[r2SCAN] CaMn2C2 in I4/mmm: shortest Mn–C bond length = 1.98 angstrom, shortest Ca–C bond length = 2.94 angstrom
[r2SCAN+rVV10] Ag2NaAsCl6 in No. 146: effective mass of electrons = 2.00 m_0
[r2SCAN] Na3AlS3O12 in No. 148: shortest S–O bond length = 1.45 angstrom, shortest Al–O bond length = 1.87 angstrom, shortest Na–O bond length = 2.30 angstrom
[r2SCAN] GaInZn in No. 216: intraband plasma frequency = 8.96 eV, rms electron group velocity at EF = 13.6 ×10⁵ m/s, product of electrical resistivity ρ and carrier mean free path λ = 8.61 ×10⁻¹⁶ Ω m²
[r2SCAN+rVV10 shifted to the HSE06 gap] PaLiCl5 in No. 15: 589 nm refractive index along an indicatrix axis inclined at 55° to a = 1.66, real part of the refractive index for E ∥ b at 589 nm = 1.70, n(589 nm) at 26° from c = 1.70
[r2SCAN] Ti3Er2Si4 in No. 92: E_form = -0.87 eV atom⁻¹
[r2SCAN] BiGaNi5 in No. 123: lightness (L*) = 83, color coordinate a* = 0.00, b* value = 10, chroma C* = 10
[r2SCAN] Sr3Cu8Sn4 in P63mc, 119Sn Mössbauer spectrum: mean isomer shift δ with respect to CaSnO3 or SnO2 = 1.73 mm/s
[r2SCAN] ScHf2Al2 in P4/mbm: electronic density of states N(EF) with SO coupling = 0.92 per eV per atom, SOC-corrected cohesive energy = 4.99 eV atom⁻¹
[r2SCAN] GaScZnO4 in No. 160: energy above the ground-state hull = 36 meV per atom, crystal binding energy relative to isolated atoms = 5.40 eV atom⁻¹, mass per unit volume = 5.14 g/cm^3
[r2SCAN] InNaRbF5 in No. 15: conduction-band density-of-states effective mass = 0.61 m_0, Nc at 300 K = 1.2e+19 cm⁻³, splitting between the lowest and second-lowest conduction bands = 2.39 eV, hole effective mass = 18 m_0, hole density-of-states effective mass = 20 m_0, valence band effective density of states Nv at 300 K = 2.2e+21 cm⁻³
[r2SCAN] Sc3RhN in Cmcm: shortest Sc–N bond length = 2.21 angstrom, shortest Sc–Rh bond length = 2.72 angstrom
[r2SCAN] CrRh2Ge in No. 139 (remark: metallic, and in good metals electrons carry most of the heat): B/G = 2.18, longitudinal sound velocity = 5.83 km/s, shear sound velocity = 3.11 km/s, average elastic wave velocity vm = 3.47 km/s, Debye temperature θD = 433 K, minimal lattice thermal conductivity (k_min) = 1.2 W/(m·K)
[r2SCAN+U] RuNiLi4O6 in No. 5: E_form = -1.76 eV atom⁻¹
[r2SCAN] ZrNiAl-type SnPdYb: Yb 5d orbital occupancy per atom = 1.9, DOS-weighted average of E − EF over occupied Yb 5d states = -3.33 eV, Yb 4f orbital occupancy per atom = 13.7, DOS-weighted average of E − EF over occupied Yb 4f states = -0.30 eV, Pd 4d orbital occupancy per atom = 9.3, DOS-weighted average of E − EF over occupied Pd 4d states = -3.39 eV
[r2SCAN] CuSbOTe in Pbcm: V/N = 19.9 A^3/atom
[r2SCAN] Nb3Rh3Ir2 in Pmmm, 193Ir Mössbauer spectrum: Ir isomer shift relative to Ir metal = 1.15 mm/s
[r2SCAN+rVV10] In2PbNaBr5 in No. 36: energy above the ground-state hull = 51 meV per atom, crystal binding energy relative to isolated atoms = 2.92 eV atom⁻¹, mass per unit volume = 4.90 g/cm^3, formation enthalpy with spin-orbit coupling = -0.998 eV atom⁻¹
[r2SCAN] Mg3HfIn4 in I4/mmm: intraband plasma frequency = 4.86 eV, rms electron group velocity at EF = 6.98 ×10⁵ m/s, product of electrical resistivity ρ and carrier mean free path λ = 16.2 ×10⁻¹⁶ Ω m², lowest Drude plasma frequency = 4.70 eV, largest principal plasma frequency = 5.16 eV, ρλ along the most favorable axis = 13.6 ×10⁻¹⁶ Ω m²
[r2SCAN+rVV10] C12H16Br2CuN4O4 in No. 14: Cu magnetic moment = 0.69 μB
[r2SCAN] IrRh2Mg5 in No. 139: Fermi-level DOS projected onto Rh 4d orbitals (per eV per Rh atom) = 0.33, Fermi-level DOS projected onto Ir 5d orbitals (per eV per Ir atom) = 0.34
[r2SCAN] D019 Co3Ti: spontaneous magnetization = 0.80 T, spin polarization at the Fermi level = -80 %
[r2SCAN shifted to the HSE06 gap] TiPbO3 in No. 14: energy at which direct absorption first reaches 1 per micrometre = 3.25 eV, calculated E_onset − Eg = 0.11 eV, energy at which direct absorption first reaches 10 per micrometre = 3.80 eV, 589 nm absorption coefficient due to k-conserving transitions = 0.00 per μm, ideal solar cell efficiency for a 0.5 μm thick absorber with direct absorption only = 2.4 %
[r2SCAN] AuCoSc2 in No. 123: interband imaginary permittivity ε″ at 3 eV = 11, interband imaginary permittivity ε″ at 5 eV = 5.5